Computed values

According to HSE06 hybrid DFT, Ag in an interstitial position in alpha-quartz silica (#154) (charge 0, spin 1/2, about C2 symmetry, nucleus: O with 2 Si at 1.62 Å, 4.57 Å from the atom with the most spin, mean of 2 alike) (remark: this charge is never the stable one) has an atomic p spin population ρ$_{p}$ (PAW sphere) of 0.004 electrons.
At the HSE06 hybrid DFT level, B incorporated on the Hf sublattice in monoclinic hafnium oxide (charge 0, spin 1/2, about C1 symmetry, nucleus: O with 3 Hf at 2.05 to 2.10 Å, 2.83 Å from the atom with the most spin) shows an atomic p spin population ρ$_{p}$ (PAW sphere) of 0.010 electrons.